Crystal & Case & Functional & Remark & Quadrupole coupling C_Q of ¹¹⁵In [MHz] \\
\hline
InGaZnO₄ (amorphous, quench rate = 270 K/ps) & In atom (bonded to 5 O; 3.52 Å from the defect) at an O vacancy holding two H (charge 0; as two H on metals; the missing O was bonded to 1 In, 1 Ga and 2 Zn; nearest metals Ga at 1.8 Å, Zn at 2.0 Å, In at 2.2 Å, Zn at 2.3 Å and In at 3.6 Å) & HSE06 on r2SCAN geometries & such values missed their lab check, which had only other elements; a learned potential made the glass & -124 \\